First-principles data

RPBE-D3//r²SCAN+rVV10 gives AlMe3 adsorbed on α-cristobalite SiO2(101) with 4.9 NH2 per nm² (coverage 0.61 per nm², intact) (remark: not checked against measurements; the surface is metastable, as it has a lower form) an adsorption energy relative to ½ Al2Me6 of -0.97 eV.